Computed values

orthorhombic La₂PtPd₅ (space group Pbam) was studied in r²SCAN, where its density of states within about 0.4 eV of the Fermi level equals 0.287 states/eV per atom. A neutral niobium vacancy defect (Vac(Nb)) in tetragonal NbPd₆Zn (space group P4/mmm) (32 atoms/cell) was studied in r²SCAN, where its density of states within about 0.4 eV of the Fermi level equals 0.740 states/eV per atom. Within HSE06+D3, Pb substituting for Si in orthorhombic SiS2 (space group Ibam) (6.25% Pb) is found to have a lattice constant a of 5.568 Å, a lattice constant b of 10.17 Å, a lattice constant c of 5.613 Å, a mean distance from the doped site to its 4 nearest neighbours of 2.452 Å and a change in volume per atom of 1.281 %. The (110) surface plane of tetragonal Nb₅Cr₄Al (space group P4/mmm) (t_film = 8.8 Å) was studied in r²SCAN, where its surface energy equals 2.53 J/m². The (010) surface of Au2Ag6Sb (space group Immm) (13.0 Å film) was studied in r²SCAN, where its mean distance to the nearest neighbour equals 2.840 Å, its distance between the film's outermost nuclei equals 11.53 Å and its shortest distance between two atoms equals 2.791 Å. The (100) surface plane of tetragonal AgZnAsO₄ (space group I-4) (t_film = 12.4 Å) was studied in HSE06, where its calculated band gap equals 2.79 eV. Bi2Te3-type diindium tritelluride was studied in HSE03, where its density of states within about 0.4 eV of the Fermi level equals 0.259 states/eV per atom. A free-standing 2D crystal of monoclinic Ga₆Te₄SeS (space group Cm) (1 monolayer) was studied in rVV10, where its formation energy equals -0.33 eV per atom. The (100) surface plane of tetragonal USbSe (space group P4/nmm) (t_film = 6.1 Å) was studied in HSE06, where its density of states within about 0.2 eV of the Fermi level equals 0.213 states/eV per atom and its spin polarisation near the Fermi level equals 24.90 %. Within HSE06, hexagonal Ti₃Ru₂Sn₃ (space group P-62m) is found to have a density of states within about 0.2 eV of the Fermi level of 0.320 states/eV per atom. Within GGA-PBEsol, the (010) surface plane of monoclinic Fe₂Zr₃Si₄ (space group C2/m) (t_film = 7.8 Å) is found to have a magnetic moment of 0.24 μB per atom. Within GAM, a substitutional tantalum impurity at the niobium site (Ta(Nb)) (site 1 of 3) in hexagonal ordered NbS₀.₅Se₁.₅ (space group P-6m2) (1 in every 12 substituted) (remark: doubtful: it includes the strain energy of another functional's geometry) is found to have a substitution energy of 0.07 eV.